DFT results

Task: estimate the r²SCAN result for an In atom (bonded to 6 O at 2.16 to 2.31 Å) in indium zinc oxide (amorphous, 1 In per 3 Zn) (undefected host, quenched structure no. 6) (remark: such values missed their lab check, which had only other elements; a learned potential made the glass).
Answer: ¹¹⁵In C_Q 77 MHz and quadrupolar asymmetry parameter η$_{Q}$ 0.43

Task: estimate the LAK on r2SCAN geometries result for an In atom (neighbours O at 2.11, 2.20, 2.38, 2.39, 2.48 and 2.60 Å; H at 1.75 Å; nearest metal In at 3.06 Å; 1.75 Å from the defect) at interstitial H (charge -1; as H on metal; nearest metals In at 1.7 Å, Ga at 2.6 Å, In at 2.8 Å, In at 3.0 Å and In at 3.4 Å) in indium gallium oxide (amorphous, 2 In per 1 Ga) (remark: such values missed their lab check, which had only other elements; a learned potential made the glass; usually not the lowest form at this charge; includes a lasting rearrangement of the glass).
Answer: ¹¹⁵In C_Q -344 MHz and quadrupolar asymmetry parameter η$_{Q}$ 0.85

Task: estimate the r²SCAN result for an In atom (bonded to 6 O at 2.09 to 2.26 Å) in indium zinc oxide (amorphous, 2 In per 1 Zn) (undefected host, quenched structure no. 6) (remark: such values missed their lab check, which had only other elements; a learned potential made the glass).
Answer: ¹¹⁵In C_Q 190 MHz and quadrupolar asymmetry parameter η$_{Q}$ 0.84

Q: What does r²SCAN give for an In atom (neighbours O at 2.11, 2.12, 2.13, 2.24, 2.26 and 2.34 Å; nearest metal Zn at 2.94 Å; 2.69 Å from the defect) at interstitial H (charge +1; as a hydroxyl; nearest metals Zn at 2.5 Å, Zn at 2.5 Å, In at 2.7 Å, In at 2.7 Å and In at 2.8 Å) in indium zinc oxide (amorphous, 5 In per 1 Zn) (remark: such values missed their lab check, which had only other elements; a learned potential made the glass)?
A: The ¹¹⁵In C_Q is -154 MHz and the quadrupolar asymmetry parameter η$_{Q}$ is 0.62.

Q: What does r²SCAN give for an In atom (bonded to 6 O at 2.15 to 2.37 Å) in amorphous InGaZnO_x (In/Ga/Zn molar ratio 3/2/1) (undefected host, quenched structure no. 7) (remark: such values missed their lab check, which had only other elements; a learned potential made the glass)?
A: The ¹¹⁵In C_Q is -68 MHz and the quadrupolar asymmetry parameter η$_{Q}$ is 0.63.

Task: estimate the HSE06 on r2SCAN geometries result for an In atom (bonded to 6 O; 3.90 Å from the defect) at an O vacancy holding one H (charge +1; as H on metal; the missing O was bonded to 1 In and 2 Zn; nearest metals Zn at 1.9 Å, Zn at 2.0 Å, In at 2.3 Å, Zn at 2.8 Å and Zn at 3.1 Å) in amorphous InGaZnO_x (In/Ga/Zn molar ratio 5/1/6) (remark: such values missed their lab check, which had only other elements; a learned potential made the glass; includes a lasting rearrangement of the glass).
Answer: ¹¹⁵In C_Q 109 MHz

Task: estimate the HSE06 on r2SCAN geometries result for an In atom (bonded to 4 O; 3.64 Å from the defect) at an O vacancy (charge 0; the missing O was bonded to 2 In and 2 Zn; nearest metals In at 1.6 Å, In at 1.8 Å, Zn at 2.3 Å, Zn at 2.5 Å and Zn at 3.2 Å) in amorphous In-Ga-Zn oxide (In:Ga:Zn = 3:1:1) (remark: such values missed their lab check, which had only other elements; a learned potential made the glass; includes a lasting rearrangement of the glass).
Answer: ¹¹⁵In C_Q -274 MHz

Task: estimate the HSE06 on r2SCAN geometries result for an In atom (bonded to 6 O; 3.65 Å from the defect) at an O vacancy holding one H (charge -1; as H on metal; the missing O was bonded to 1 In, 1 Ga and 2 Zn; nearest metals In at 1.7 Å, Zn at 2.1 Å, Zn at 2.2 Å, Ga at 2.6 Å and Ga at 3.5 Å) in amorphous InGaZnO_x (In/Ga/Zn molar ratio 1/1/2) (remark: such values missed their lab check, which had only other elements; a learned potential made the glass; metals trap two of the electrons, and in HSE06 such forms are almost never as stable as charge +1).
Answer: ¹¹⁵In C_Q 187 MHz

Task: estimate the LAK on r2SCAN geometries result for an In atom (bonded to 6 O; 3.02 Å from the defect) at interstitial H (charge +1; as a hydroxyl; nearest metals Ga at 2.6 Å, In at 2.6 Å, In at 2.8 Å, In at 3.0 Å and In at 3.3 Å) in amorphous In-Ga-Zn oxide (In:Ga:Zn = 4:1:1) (remark: such values missed their lab check, which had only other elements; a learned potential made the glass; the structure isn't a minimum in HSE06; includes a lasting rearrangement of the glass).
Answer: ¹¹⁵In C_Q 158 MHz

Task: estimate the LAK on r2SCAN geometries result for an In atom (bonded to 5 O; 3.89 Å from the defect) at an O vacancy with one H 2.5 Å away (charge -1; as H on metal; the missing O was bonded to 3 In and 1 Zn; the metals nearest to the vacant site are In at 1.6 Å, In at 1.8 Å, Zn at 2.7 Å, In at 2.7 Å and In at 3.3 Å) in amorphous InGaZnO_x (In/Ga/Zn molar ratio 5/1/3) (remark: such values missed their lab check, which had only other elements; a learned potential made the glass; metals trap two of the electrons, and in HSE06 such forms are almost never as stable as charge +1).
Answer: ¹¹⁵In C_Q -131 MHz

Task: estimate the LAK on r2SCAN geometries result for an In atom (bonded to 6 O; to 5 O without the defect; 2.03 Å from the defect) at an O vacancy (charge +2; the missing O was bonded to 4 In; nearest metals In at 2.0 Å, In at 2.2 Å, In at 2.3 Å, In at 2.3 Å and Ga at 3.4 Å) in amorphous In-Ga-Zn oxide (In:Ga:Zn = 10:1:1) (remark: such values missed their lab check, which had only other elements; a learned potential made the glass).
Answer: ¹¹⁵In C_Q -116 MHz

Q: What does LAK on r2SCAN geometries give for an In atom (bonded to 5 O; 3.98 Å from the defect) at an O vacancy with one H 3.9 Å away (charge -1; as H on metal; the missing O was bonded to 2 Ga and 1 Zn; the metals nearest to the vacant site are Ga at 1.3 Å, Ga at 2.1 Å, In at 2.1 Å, Ga at 3.3 Å and Ga at 3.4 Å) in amorphous InGaZnO_x (In/Ga/Zn molar ratio 1/2/1) (remark: such values missed their lab check, which had only other elements; a learned potential made the glass; metals trap two of the electrons, and in HSE06 such forms are almost never as stable as charge +1; the sign means little, as η is near 1)?
A: The ¹¹⁵In C_Q is -74 MHz.